First-principles data

formula, space group, theory, bulk modulus [GPa]
Cd5HgS4Te2, #156, r2SCAN meta-GGA, 52